DFT results

optB88-vdW//rev-vdW-DF2 predicts that the reaction H2O2* → OOH* + H* on Ir(111) precovered with 1.9 (MeCp) per nm² (1.61 nm² cell) (remark: the same calculation in rev-vdW-DF2 missed its lab check on clean surfaces' barriers; any barrier to entering the layer is left out) has an ETS relative to the gas-phase reactant of -0.30 eV.